Calculated properties

At the PBEsol + defect scattering theory level, Al$_{3}$Hf (I4/mmm) (D022 structure) (remark: not checked against measurements; this defect holds the excess only above a site fraction of about 8e-07 at 400 °C) shows an off-stoichiometry residual resistivity coefficient per at.% Al excess, for Al atoms occupying Hf sites at low defect concentration of 27.2 μΩ cm.